c-Si, Sn_Si–Au_Si center, net spin 1 μB at charge 0 and 0 μB at charge -1 by DD-r2SCAN (remark: from an extrapolated curve; such barriers missed their lab check, and real ones can be far lower) => classical capture barrier from the configuration-coordinate curves (electron capture at charge 0) 0.13 eV, classical capture barrier from the configuration-coordinate curves (hole capture at charge -1) 0.81 eV
wurtzite AlN in P6_3mc, #186, Tc_Al, net spin 1 μB at charge +1 and 0 μB at charge 0 by HSE06 (remark: such barriers missed their lab check, and real ones can be far lower) => classical capture barrier from the configuration-coordinate curves (electron capture at charge +1) 2.05 eV, Marcus capture barrier (electron capture at charge +1) 1.56 eV, Marcus capture barrier (hole capture at charge 0) 1.70 eV
wurtzite GaN, Li_Ga–B_Ga center, net spin 0 μB at charge 0 and 1 μB at charge -1 by r2SCAN (remark: the same atoms are lower as another defect; the spin is unsure; one charge would lose its carrier to a band; one vibration describes it poorly; from an extrapolated curve; such barriers missed their lab check, and real ones can be far lower) => classical capture barrier from the configuration-coordinate curves (electron capture at charge 0) 0.08 eV
corundum (Al2O3), Pt_i, net spin 0 μB at charge 0 and 1 μB at charge -1, in a metastable form at charge 0 by HSE06 (remark: one charge is never the lowest (negative U); one vibration describes it poorly; from an extrapolated curve; such barriers missed their lab check, and real ones can be far lower) => classical capture barrier from the configuration-coordinate curves (electron capture at charge 0) 0.06 eV, Marcus capture barrier (electron capture at charge 0) 0.00 eV
cubic Y2O3 in Ia-3, Sn on Y's site, on the Y site with 6 O neighbours at a mean 2.28 Å, net spin 1 μB at charge 0 and 0 μB at charge -1 by HSE06 (remark: one charge is never the lowest (negative U); the host also self-traps holes; such barriers missed their lab check, and real ones can be far lower) => classical capture barrier from the configuration-coordinate curves (hole capture at charge -1) 1.09 eV, Marcus capture barrier (hole capture at charge -1) 0.83 eV